Calculated properties

## vitreous Na₂Si₂O₅, reaction Na-O + H2 → Na-H + H-O of one molecule with one Na-O bond, at one typical 2.24 Å bond of the attacked NaO5 unit, leaving-group O attached to 1 Si and 3 Na, its other bonds at 86°, 116° and 120° to this one
transition-state theory on r2SCAN+rVV10 results
remark: not checked against measurements; a learned potential made the glass; other bonds change too; the search is unsure in glasses with a metal; rough, as the saddle's unstable mode wasn't resolved; the attacked bond doesn't fully break; includes a lasting rearrangement of the glass; no tunnelling or back reaction
log10 of the rate per bond in s⁻¹ (in equilibrium with the gas at 1 bar, 400 °C): -5.6
log10 of the rate per bond in s⁻¹ (in equilibrium with the gas at 1 bar, 900 °C): -0.5

## vitreous InGaZnO₄, reaction Zn-O + CH3OH → Zn-OCH3 + H-O of one molecule with one Zn-O bond, at one 1.97 Å bond chosen for a low-energy saddle point, where the Zn under attack has 4 O neighbours and the leaving O has 2 Zn and 2 In, its other bonds lying at 84°, 113° and 166° to this one
transition-state theory on r2SCAN+rVV10 results
remark: not checked against measurements; a learned potential made the glass; other bonds change too; may be several orders of magnitude too high; the search is unsure in glasses with a metal; the highest of 2 saddles; rough, as the saddle's unstable mode wasn't resolved; a higher saddle may lie on the way; no tunnelling or back reaction
log10 of the rate per bond in s⁻¹ (in equilibrium with the gas at 1 bar, 25 °C): -11.8

## hydrogenated a-Si containing 10 atomic percent hydrogen (represented by H₁₂Si₁₀₈), reaction Si-H + HCl → Si-Cl + H2 of one molecule with one Si-H bond, d(Si–H) = 1.49 Å, site selected for a low-lying TS, Si attacked (Si–H 1.49 Å, Si–Si 2.34, 2.36, 2.37 Å), H leaving (bonded to 1 Si)
transition-state theory on r2SCAN+rVV10 results
remark: not checked against measurements; a learned potential made the glass; other bonds change too; some cells of the glass have a lower form; the highest of 3 saddles; a higher saddle may lie on the way; no tunnelling or back reaction
log10 of the rate per bond in s⁻¹ (in equilibrium with the gas at 1 bar, 400 °C): 0.2
log10 of the rate per bond in s⁻¹ (in equilibrium with the gas at 1 bar, 900 °C): 3.0